Simulation summary

PBEsol run on Mg2In (I4/mmm) (remark: without LO-TO splitting) finished: highest zone-center phonon = 215 cm⁻¹